Task: estimate the r2SCAN result for Au6 Ba12 Pt1 in R3̄, No. 148.
Answer: rigidity modulus 7 GPa and tensile modulus 20 GPa

Q: What does HSE06 give for Li3BO3 in P21/c?
A: The computed band gap is 7.3 eV.